Relaxed structures from a DFT study of these cases:
- N on Si's site with added H near the interface of SiO2 on Si(001) (model 2)
- N on Si's site near the interface of SiO2 on Si(001) (model 2)

They can include metastable forms and reference structures, such as a clean host or a free molecule. Learned potentials proposed many of the starting structures, and made any amorphous part.

A periodic cell (H7NO84Si166, charge +1, net moment 1 μB), relaxed in r2SCAN:
258
Lattice="12.1738 0 0 0 12.1738 0 0.0833 -0.0539 29.9199" pbc="T T T"
H 12.134 8.16 0.062
Si 9.073 6.924 0.213
Si 7.037 10.717 0.546
Si 4.116 5.224 0.672
O 7.859 7.899 0.697
Si 0.943 0.383 0.823
O 8.624 5.542 0.93
H 3.532 1.203 1.142
Si 10.069 2.989 1.096
O 3.882 6.772 1.077
Si 11.17 7.729 1.089
Si 4.92 1.726 1.237
Si 0.031 4.077 1.218
O 2.054 11.4 1.159
Si 10.922 11.616 1.263
O 2.99 9.068 1.893
Si 7.333 8.817 1.966
Si 6.152 0.009 2.227
Si 8.742 4.571 2.243
Si 1.136 2.314 2.301
Si 4.743 3.732 2.376
Si 3.549 7.622 2.427
Si 9.937 1.125 2.482
Si 12.06 6.044 2.466
Si 11.001 9.622 2.465
Si 2.517 10.53 2.462
Si 6.741 4.253 3.542
Si 5.592 7.977 3.526
Si 7.948 0.625 3.628
Si 4.355 11.443 3.636
Si 2.962 2.977 3.683
Si 1.801 6.645 3.711
Si 9.062 9.151 3.652
Si 10.286 5.437 3.833
Si 0.639 10.178 3.831
Si 11.654 1.794 3.885
Si 6.132 6.106 4.913
Si 3.685 1.127 4.966
Si 7.337 2.447 4.971
Si 8.504 10.967 5.025
Si 2.398 4.81 5.06
Si 9.68 7.311 5.093
Si 4.926 9.657 5.063
Si 0.042 12.065 5.112
Si 10.981 3.641 5.176
Si 1.227 8.391 5.183
Si 5.519 1.775 6.311
Si 4.288 5.45 6.327
Si 1.9 0.492 6.385
Si 9.115 3.016 6.435
Si 7.864 6.683 6.415
Si 6.713 10.333 6.407
Si 10.345 11.516 6.415
Si 0.634 4.248 6.507
Si 11.558 7.839 6.505
Si 3.08 9.005 6.469
Si 6.114 -0.012 7.737
Si 1.237 2.328 7.722
Si 4.937 3.612 7.665
Si 9.754 1.182 7.772
Si 8.493 4.857 7.775
Si 7.286 8.513 7.771
Si 10.944 9.704 7.798
Si 2.486 10.878 7.781
Si 0.034 6.026 7.932
Si 3.655 7.17 7.859
Si 3.172 2.75 8.915
Si 7.932 0.579 9.113
Si 11.606 1.77 9.127
Si 6.676 4.232 9.132
Si 5.469 7.908 9.134
Si 9.102 9.116 9.133
Si 0.624 10.315 9.121
Si 4.313 11.517 9.103
Si 10.303 5.461 9.164
Si 1.855 6.619 9.392
H 2.583 4.449 10.144
Si 3.715 1.134 10.495
Si 7.342 2.401 10.464
Si 11.067 3.655 10.452
Si 5.964 6.061 10.464
Si 9.666 7.306 10.5
Si 4.868 9.733 10.504
Si 8.526 10.947 10.496
Si 0.033 12.127 10.522
Si 1.192 8.551 10.574
N 2.304 5.261 10.755
Si 0.771 4.462 11.733
Si 9.192 3.004 11.804
Si 4.005 5.553 11.758
Si 7.815 6.719 11.849
Si 6.686 10.386 11.845
Si 1.869 0.603 11.869
Si 5.509 1.818 11.851
Si 11.475 7.982 11.877
Si 3.018 9.25 11.891
Si 10.358 11.527 11.875
Si 1.306 2.547 13.063
Si 4.802 3.7 13.087
Si 8.487 4.843 13.074
Si 12.121 6.147 13.143
Si 9.718 1.171 13.199
Si 3.62 7.397 13.161
Si 7.328 8.614 13.218
Si 6.032 -0.019 13.263
Si 10.951 9.762 13.347
Si 2.419 11.003 13.374
Si 11.619 1.878 14.382
Si 10.26 5.45 14.444
Si 1.767 6.799 14.431
Si 3.079 3.061 14.51
Si 6.68 4.302 14.454
Si 5.495 7.976 14.501
Si 7.87 0.546 14.59
Si 9.109 9.188 14.714
Si 0.582 10.389 14.776
Si 4.269 11.534 14.759
Si 2.535 5.011 15.689
Si 7.357 2.483 15.807
Si 10.961 3.632 15.755
Si 6.329 6.214 15.793
Si 9.391 7.131 15.866
Si 12.147 0.217 15.973
Si 3.659 1.308 15.971
Si 1.129 8.405 16.023
Si 4.844 9.589 16.112
Si 8.471 11.013 16.16
O 7.855 6.642 16.399
Si 0.603 4.493 16.939
Si 4.214 6.053 17.032
Si 10.094 0.321 17.222
Si 5.558 2.017 17.195
Si 9.318 2.648 17.151
Si 11.462 7.299 17.154
Si 1.782 0.928 17.337
Si 3.202 8.249 17.305
Si 6.731 9.973 17.544
O 12.121 5.865 17.583
O 5.319 3.359 18.083
O 6.032 0.866 18.227
H 2.134 11.949 18.205
Si 1.449 3.009 18.504
O 9.109 3.417 18.609
O 11.299 8.038 18.578
Si 4.261 4.418 18.702
O 3.013 8.548 18.907
O 2.883 3.616 19.014
Si 6.006 11.632 19.012
O 9.936 10.186 19.128
Si 7.242 8.419 19.377
Si 10.498 11.683 19.383
O 6.236 7.132 19.502
O 8.801 7.904 19.478
Si 10.226 8.674 19.581
O 4.513 11.415 19.611
O 0.465 2.935 19.783
O 12.064 11.712 19.846
O 4.848 4.955 20.105
Si 8.883 3.236 20.213
O 7.057 11.713 20.246
O 7.878 1.998 20.451
Si 2.935 8.355 20.519
O 9.638 0.086 20.63
H 6.975 9.24 20.578
Si 5.364 6.378 20.669
O 2.321 0.063 20.803
O 10.295 2.9 20.917
O 1.431 7.943 20.94
Si 8.111 0.496 21.003
O 8.225 4.518 20.959
O 4.062 7.289 21.015
O 10.964 8.712 21.007
Si 3.648 11.307 20.974
Si 11.875 2.766 21.191
O 3.24 9.77 21.217
Si 0.745 12.124 21.178
Si 12.191 7.936 21.735
O 0.141 1.325 21.771
O 11.708 6.4 21.808
O 6.302 6.005 21.942
O 4.56 11.751 22.221
O 0.102 3.871 22.276
Si 7.337 4.795 22.304
O 0.649 10.987 22.294
H 7.932 0.394 22.453
O 6.59 3.417 22.745
Si 12.005 5.304 22.946
O 0.129 8.641 23.197
O 8.254 5.224 23.573
Si 12.226 10.22 23.57
O 1.158 5.782 23.713
Si 4.604 0.018 23.771
O 4.97 1.583 23.764
O 10.713 10.755 23.791
O 10.816 5.312 24.022
Si 6.124 2.645 24.097
O 3.149 11.916 24.422
Si 9.427 4.792 24.613
O 5.715 11.395 24.617
O 9.557 3.178 24.733
O 7.343 1.85 24.825
O 8.21 10.642 24.773
O 0.966 10.511 24.881
O 3.241 5.201 25.014
O 5.611 6.347 24.965
O 6.326 8.874 24.954
Si 9.73 11.097 25.029
O 5.511 3.744 25.097
O 9.674 0.538 25.239
Si 1.656 5.39 25.184
Si 6.729 10.388 25.345
Si 8.843 1.916 25.444
Si 4.747 5.09 25.508
Si 2.394 10.981 25.496
O 0.974 3.965 25.602
Si 6.048 7.599 25.887
O 3.314 9.705 25.881
O 9.197 5.459 26.073
O 1.285 6.604 26.197
O 10.311 10.177 26.225
O 2.921 2.449 26.537
O 7.376 7.245 26.739
O 0.457 1.545 26.827
Si 1.385 2.898 26.759
O 4.853 7.901 26.932
O 2.164 11.751 26.896
O 8.77 2.224 27.029
O 6.671 10.532 26.979
O 4.727 5.146 27.127
H 3.627 2.617 27.17
Si 8.274 6.018 27.277
Si 3.728 8.991 27.284
O 12.017 8.486 27.495
Si 1.095 7.418 27.585
Si 11.134 9.862 27.568
Si 0.909 0.219 27.677
O 7.306 4.801 27.762
O 2.423 8.291 27.93
O 12.015 11.195 27.86
O 5.434 2.899 28.095
O 1.16 3.68 28.142
Si 5.773 4.493 28.155
O 5.512 0.276 28.284
O 4.416 10.044 28.323
Si 5.834 10.848 28.357
O 9.288 0.141 28.507
Si 8.879 1.71 28.54
O 9.149 6.578 28.527
O 0.927 6.267 28.735
O 10.01 9.771 28.762
Si 5.871 1.658 29.054
O 1.28 0.726 29.178
O 7.464 1.807 29.312
Si 1.319 4.775 29.294
O 9.882 2.635 29.408
O 5.501 5.103 29.62
Si 9.4 11.076 29.585
O 2.885 4.705 29.766

A periodic cell (H7NO84Si166, charge +1, net moment 1 μB), relaxed in r2SCAN:
258
Lattice="12.1738 0 0 0 12.1738 0 0.0833 -0.0539 29.9199" pbc="T T T"
H 12.136 8.206 0.076
Si 9.065 6.982 0.213
Si 7.009 10.779 0.539
O 7.851 7.983 0.641
Si 4.099 5.283 0.668
Si 0.922 0.435 0.818
O 8.588 5.636 0.978
H 3.515 1.262 1.133
Si 10.046 3.035 1.1
O 3.861 6.835 1.063
Si 11.164 7.792 1.103
Si 4.901 1.794 1.22
Si 0.012 4.124 1.219
O 2.029 11.45 1.156
Si 10.888 11.683 1.269
Si 7.304 8.872 1.926
O 2.98 9.134 1.913
Si 6.139 0.092 2.214
Si 8.726 4.616 2.248
Si 1.122 2.363 2.3
Si 4.726 3.791 2.374
Si 3.535 7.678 2.421
Si 9.901 1.185 2.509
Si 12.044 6.092 2.469
Si 10.99 9.698 2.479
Si 2.505 10.602 2.469
Si 6.724 4.292 3.549
Si 5.585 8.018 3.512
Si 9.014 9.22 3.607
Si 4.35 11.541 3.62
Si 7.899 0.696 3.665
Si 2.947 3.034 3.683
Si 1.788 6.7 3.706
Si 10.273 5.474 3.836
Si 11.643 1.839 3.885
Si 0.633 10.278 3.851
Si 6.118 6.139 4.914
Si 3.668 1.203 4.994
Si 7.268 2.513 5.034
Si 9.607 7.378 5.023
Si 4.944 9.751 5.001
Si 8.477 11.014 5.022
Si 2.382 4.862 5.058
Si 10.971 3.671 5.178
Si 1.211 8.461 5.159
Si 0.057 12.163 5.175
Si 4.272 5.493 6.328
Si 5.433 1.871 6.417
Si 9.104 3.046 6.434
Si 7.852 6.715 6.413
Si 11.467 7.934 6.392
Si 3.094 9.15 6.372
Si 6.694 10.374 6.416
Si 10.325 11.561 6.404
Si 1.913 0.642 6.479
Si 0.62 4.298 6.506
Si 3.685 7.326 7.707
Si 6.088 0.027 7.753
Si 9.729 1.202 7.765
Si 4.821 3.712 7.826
Si 8.508 4.881 7.773
Si 12.088 6.132 7.769
Si 7.262 8.533 7.779
Si 10.918 9.745 7.777
Si 2.478 10.951 7.778
Si 1.27 2.489 7.882
Si 1.726 6.996 8.922
Si 7.926 0.575 9.12
Si 11.578 1.777 9.12
Si 6.706 4.236 9.134
Si 5.441 7.91 9.142
Si 9.098 9.113 9.126
Si 0.6 10.375 9.095
Si 4.289 11.575 9.126
Si 10.331 5.467 9.163
Si 3.045 3.109 9.374
H 2.32 5.285 10.129
Si 7.348 2.386 10.477
Si 11.079 3.626 10.452
Si 5.98 6.03 10.463
Si 9.674 7.294 10.49
Si 1.177 8.594 10.512
Si 4.858 9.75 10.501
Si 8.527 10.931 10.496
Si 12.198 12.145 10.523
Si 3.698 1.172 10.56
N 2.586 4.468 10.739
Si 0.88 4.168 11.723
Si 9.213 2.957 11.809
Si 4.11 5.255 11.752
Si 7.837 6.674 11.844
Si 11.522 7.898 11.841
Si 6.701 10.327 11.846
Si 1.883 0.489 11.904
Si 5.552 1.731 11.89
Si 3.034 9.136 11.86
Si 10.374 11.47 11.872
Si 0.059 6.01 13.034
Si 8.52 4.794 13.073
Si 3.63 7.213 13.059
Si 9.734 1.105 13.207
Si 1.312 2.37 13.162
Si 4.9 3.561 13.186
Si 7.342 8.549 13.213
Si 10.983 9.678 13.325
Si 6.058 12.067 13.285
Si 2.439 10.87 13.376
Si 11.615 1.768 14.443
Si 10.341 5.38 14.388
Si 1.805 6.696 14.393
Si 5.492 7.863 14.448
Si 6.755 4.224 14.495
Si 7.893 0.477 14.602
Si 3.11 2.963 14.552
Si 9.136 9.126 14.698
Si 0.595 10.298 14.78
Si 4.279 11.443 14.762
Si 2.56 4.933 15.695
Si 7.398 2.409 15.833
Si 10.981 3.571 15.759
Si 6.367 6.145 15.784
Si 9.442 7.063 15.828
Si 12.157 0.111 16.015
Si 3.68 1.206 16.007
Si 1.156 8.301 15.987
Si 4.854 9.485 16.083
Si 8.495 10.941 16.164
O 7.904 6.58 16.358
Si 0.623 4.426 16.947
Si 4.245 5.979 17.032
Si 11.49 7.224 17.139
Si 10.104 0.25 17.247
Si 5.588 1.941 17.206
Si 9.348 2.583 17.172
Si 3.215 8.165 17.294
Si 1.793 0.843 17.369
Si 6.741 9.892 17.527
O 12.138 5.794 17.601
O 5.336 3.273 18.105
O 6.101 0.79 18.221
H 2.137 11.868 18.242
Si 1.462 2.943 18.518
O 11.322 8.009 18.539
O 9.128 3.348 18.628
Si 4.28 4.346 18.706
O 3.008 8.492 18.891
O 2.898 3.549 19.018
Si 6.03 11.56 19.008
O 9.931 10.132 19.137
O 8.829 7.827 19.446
Si 7.27 8.346 19.354
Si 10.496 11.626 19.408
O 6.253 7.067 19.478
Si 10.245 8.615 19.558
O 4.53 11.387 19.605
O 0.476 2.902 19.799
O 12.065 11.665 19.861
O 4.861 4.899 20.106
Si 8.895 3.174 20.232
O 7.078 11.636 20.246
O 7.889 1.936 20.475
Si 2.948 8.314 20.507
H 7.014 9.163 20.561
O 9.644 0.021 20.664
Si 5.377 6.33 20.653
O 2.328 0.018 20.796
O 10.306 2.842 20.939
Si 8.113 0.43 21.02
O 8.24 4.467 20.963
O 4.077 7.245 20.993
O 1.449 7.912 20.955
O 10.982 8.662 20.983
Si 3.663 11.273 20.965
Si 11.887 2.726 21.207
O 3.271 9.73 21.197
Si 0.755 12.083 21.184
Si 12.201 7.9 21.735
O 0.165 1.287 21.783
O 11.717 6.362 21.799
O 6.317 5.975 21.928
O 4.559 11.734 22.218
O 0.102 3.836 22.294
Si 7.351 4.771 22.301
O 0.663 10.947 22.301
H 7.911 0.325 22.466
O 6.601 3.4 22.753
Si 12.01 5.278 22.95
O 0.11 8.613 23.197
O 8.262 5.226 23.566
Si 12.22 10.192 23.575
O 1.161 5.777 23.706
Si 4.591 0.016 23.765
O 4.959 1.582 23.76
O 10.713 10.745 23.796
O 10.823 5.305 24.029
Si 6.114 2.641 24.103
O 3.131 11.916 24.41
Si 9.427 4.795 24.614
O 5.701 11.401 24.619
O 9.544 3.18 24.724
O 7.327 1.848 24.844
O 8.202 10.662 24.769
O 0.96 10.485 24.885
O 3.244 5.238 25.017
O 5.626 6.364 24.965
O 6.332 8.89 24.964
Si 9.725 11.106 25.028
O 5.493 3.754 25.086
O 9.673 0.548 25.235
Si 1.658 5.415 25.186
Si 6.725 10.407 25.349
Si 8.835 1.922 25.445
Si 4.751 5.112 25.501
Si 2.384 10.983 25.492
O 0.981 3.992 25.615
Si 6.055 7.613 25.895
O 3.318 9.719 25.88
O 9.193 5.465 26.074
O 1.275 6.637 26.186
O 10.294 10.192 26.234
O 2.917 2.459 26.561
O 7.383 7.262 26.748
O 0.453 1.57 26.819
Si 1.384 2.922 26.77
O 4.858 7.919 26.938
O 2.147 11.762 26.886
O 8.775 2.249 27.026
O 6.665 10.566 26.982
O 4.732 5.177 27.119
H 3.633 2.671 27.17
Si 8.282 6.033 27.284
Si 3.729 9.008 27.284
O 12.011 8.517 27.5
Si 1.086 7.447 27.578
Si 11.123 9.89 27.576
Si 0.9 0.244 27.671
O 7.308 4.824 27.779
O 2.421 8.309 27.926
O 11.999 11.226 27.858
O 5.425 2.939 28.085
O 1.15 3.701 28.153
Si 5.769 4.53 28.158
O 5.482 0.316 28.27
O 4.409 10.068 28.32
Si 5.817 10.89 28.352
O 9.275 0.166 28.497
Si 8.868 1.735 28.537
O 9.162 6.588 28.535
O 0.907 6.295 28.726
O 10.004 9.803 28.776
Si 5.853 1.694 29.041
O 1.266 0.758 29.17
O 7.447 1.83 29.298
Si 1.303 4.809 29.294
O 9.867 2.656 29.415
O 5.484 5.149 29.617
Si 9.382 11.111 29.586
O 2.869 4.752 29.766

A periodic cell (H7NO84Si166, charge +1, net moment 1 μB), relaxed in r2SCAN:
258
Lattice="12.1738 0 0 0 12.1738 0 0.0833 -0.0539 29.9199" pbc="T T T"
H 0.034 8.2 0.099
Si 9.133 6.963 0.21
Si 7.054 10.749 0.549
Si 4.136 5.251 0.683
O 7.927 7.954 0.679
Si 0.964 0.401 0.832
O 8.673 5.596 0.95
H 3.562 1.225 1.142
Si 10.11 3.008 1.099
O 3.896 6.803 1.083
Si 11.229 7.769 1.113
Si 4.944 1.767 1.229
Si 0.07 4.095 1.23
O 2.057 11.41 1.196
Si 10.938 11.644 1.278
O 3.007 9.097 1.937
Si 7.388 8.848 1.959
Si 6.185 0.063 2.218
Si 8.794 4.594 2.237
Si 1.174 2.33 2.311
Si 4.767 3.759 2.389
Si 3.583 7.649 2.44
Si 9.965 1.155 2.506
Si 12.104 6.066 2.478
Si 11.05 9.666 2.503
Si 2.541 10.562 2.504
Si 6.795 4.259 3.518
Si 5.649 8.006 3.502
Si 7.973 0.651 3.648
Si 4.395 11.518 3.628
Si 2.989 2.998 3.707
Si 1.834 6.667 3.737
Si 9.111 9.162 3.684
Si 10.332 5.447 3.849
Si 11.697 1.81 3.899
Si 0.672 10.228 3.911
Si 6.213 6.126 4.854
Si 3.701 1.16 5.021
Si 7.347 2.472 4.995
Si 5.007 9.733 4.994
Si 8.55 10.99 5.04
Si 2.434 4.832 5.082
Si 9.76 7.316 5.131
Si 11.031 3.651 5.186
Si 1.271 8.407 5.219
Si 0.106 12.138 5.206
Si 4.385 5.474 6.249
Si 5.522 1.835 6.362
Si 9.155 3.014 6.426
Si 7.897 6.705 6.404
Si 3.179 9.133 6.372
Si 6.751 10.375 6.415
Si 10.391 11.519 6.448
Si 1.946 0.61 6.54
Si 0.664 4.254 6.543
Si 11.639 7.794 6.607
Si 3.851 7.302 7.623
Si 6.112 0.016 7.749
Si 4.925 3.685 7.701
Si 8.508 4.857 7.732
Si 9.773 1.181 7.785
Si 7.323 8.54 7.762
Si 10.987 9.686 7.822
Si 2.504 10.884 7.812
Si 1.33 2.487 7.929
Si 0.083 5.933 8.06
H 2.616 6.915 8.374
Si 7.937 0.582 9.124
Si 6.713 4.252 9.104
Si 5.503 7.96 9.127
Si 9.133 9.105 9.143
Si 4.287 11.639 9.133
Si 11.613 1.743 9.166
Si 10.26 5.403 9.165
Si 0.692 10.142 9.172
Si 3.172 3.334 9.253
Si 1.497 5.817 10.084
N 3.043 4.889 10.178
Si 6.12 6.111 10.431
Si 3.633 1.306 10.488
Si 7.232 2.376 10.459
Si 10.799 3.534 10.486
Si 9.707 7.283 10.502
Si 4.83 9.78 10.491
Si 8.51 10.929 10.497
Si 0.039 12.029 10.512
Si 1.233 8.254 10.615
Si 4.171 5.383 11.501
Si 0.363 4.436 11.723
Si 1.828 0.614 11.85
Si 9.01 2.931 11.844
Si 6.667 10.357 11.841
Si 5.452 1.766 11.875
Si 7.878 6.725 11.858
Si 11.463 7.954 11.922
Si 3.004 9.17 11.867
Si 10.342 11.503 11.872
Si 1.192 2.568 13.005
Si 3.596 7.214 13
Si 4.818 3.679 13.066
Si 8.432 4.819 13.098
Si 9.668 1.128 13.208
Si 11.946 6.099 13.231
Si 7.292 8.578 13.215
Si 10.906 9.743 13.349
Si 2.382 10.965 13.32
Si 6.003 12.108 13.261
Si 1.721 6.729 14.342
Si 11.569 1.862 14.382
Si 3.012 3.065 14.42
Si 5.418 7.884 14.427
Si 6.634 4.282 14.482
Si 10.138 5.42 14.54
Si 7.833 0.507 14.599
Si 9.061 9.162 14.716
Si 0.554 10.372 14.749
Si 4.221 11.492 14.726
Si 2.491 4.983 15.657
Si 7.335 2.455 15.806
Si 10.908 3.595 15.786
Si 6.269 6.195 15.808
Si 3.602 1.302 15.888
Si 9.303 7.119 15.908
Si 1.114 8.361 15.942
Si 12.107 0.193 15.961
Si 4.794 9.527 16.049
Si 8.429 10.975 16.162
O 7.759 6.672 16.456
Si 0.555 4.493 16.933
Si 4.15 6.027 17.017
Si 5.498 1.99 17.145
Si 11.434 7.306 17.112
Si 10.06 0.272 17.223
Si 9.28 2.594 17.176
Si 1.749 0.939 17.301
Si 3.154 8.221 17.272
Si 6.68 9.921 17.505
O 12.082 5.872 17.569
O 5.25 3.319 18.049
O 5.951 0.821 18.165
H 2.13 11.978 18.181
Si 1.409 3.01 18.497
O 11.314 8.113 18.508
O 9.074 3.365 18.632
Si 4.22 4.393 18.689
O 2.973 8.545 18.874
O 2.836 3.611 19.031
Si 5.963 11.594 18.963
O 9.862 10.169 19.177
Si 7.25 8.376 19.326
O 8.81 7.841 19.383
Si 10.459 11.658 19.392
O 6.232 7.103 19.482
Si 10.212 8.648 19.542
O 4.485 11.381 19.596
O 0.413 2.913 19.767
O 12.028 11.671 19.847
O 4.847 4.926 20.078
Si 8.852 3.211 20.238
O 7.043 11.696 20.169
O 7.832 1.987 20.494
Si 2.914 8.338 20.486
H 7.038 9.204 20.534
O 9.608 0.097 20.627
Si 5.351 6.354 20.643
O 2.296 0.033 20.783
O 10.265 2.889 20.949
O 1.413 7.924 20.917
Si 8.066 0.465 20.985
O 8.203 4.51 20.962
O 4.042 7.263 20.966
O 10.937 8.641 20.975
Si 3.626 11.282 20.959
Si 11.849 2.742 21.19
O 3.228 9.742 21.204
Si 0.722 12.095 21.166
Si 12.176 7.902 21.715
O 0.12 1.297 21.757
O 11.72 6.358 21.798
O 6.274 5.993 21.933
O 4.538 11.743 22.203
O 0.103 3.835 22.28
Si 7.323 4.799 22.309
O 0.641 10.964 22.289
H 7.857 0.306 22.426
O 6.588 3.422 22.771
Si 12.014 5.272 22.946
O 0.103 8.617 23.174
O 8.253 5.245 23.566
Si 12.223 10.193 23.563
O 1.166 5.756 23.712
Si 4.598 0.009 23.754
O 4.97 1.573 23.756
O 10.718 10.744 23.802
O 10.822 5.297 24.019
Si 6.115 2.639 24.111
O 3.145 11.907 24.413
Si 9.422 4.8 24.605
O 5.713 11.382 24.592
O 9.533 3.185 24.725
O 7.33 1.843 24.849
O 8.215 10.649 24.774
O 0.977 10.47 24.869
O 3.254 5.236 25.038
O 5.647 6.341 24.984
O 6.341 8.873 24.959
Si 9.734 11.102 25.035
O 5.489 3.733 25.11
O 9.676 0.546 25.235
Si 1.664 5.395 25.192
Si 6.732 10.393 25.338
Si 8.839 1.92 25.447
Si 4.761 5.098 25.523
Si 2.397 10.965 25.484
O 1 3.966 25.62
Si 6.072 7.602 25.9
O 3.333 9.702 25.876
O 9.204 5.473 26.066
O 1.274 6.614 26.193
O 10.311 10.193 26.242
O 2.941 2.432 26.562
O 0.476 1.55 26.843
Si 1.409 2.9 26.777
O 7.4 7.267 26.759
O 4.873 7.907 26.941
O 2.163 11.737 26.883
O 8.791 2.234 27.033
O 6.67 10.553 26.971
O 4.75 5.161 27.142
H 3.659 2.648 27.165
Si 8.305 6.038 27.285
Si 3.743 8.996 27.284
O 12.025 8.498 27.504
Si 1.101 7.428 27.584
Si 11.142 9.874 27.579
Si 0.928 0.219 27.683
O 7.336 4.827 27.784
O 2.435 8.295 27.924
O 12.024 11.205 27.871
O 5.471 2.921 28.092
O 1.19 3.685 28.159
Si 5.802 4.516 28.169
O 5.524 0.295 28.291
O 4.426 10.056 28.322
Si 5.842 10.866 28.354
O 9.319 0.154 28.511
Si 8.907 1.722 28.544
O 9.199 6.595 28.527
O 0.937 6.277 28.736
O 10.026 9.782 28.781
Si 5.897 1.679 29.052
O 1.316 0.716 29.183
O 7.491 1.814 29.315
Si 1.344 4.791 29.3
O 9.913 2.644 29.414
O 5.525 5.123 29.636
Si 9.419 11.094 29.595
O 2.911 4.734 29.769
